Simulation summary

formula & system & method & N(E) within ~0.2 eV of EF [states/eV per atom] \\
\hline
Z phase (CrNNb) & (110) face, 8.5 Å slab & DFT (r2SCAN) & 0.395 \\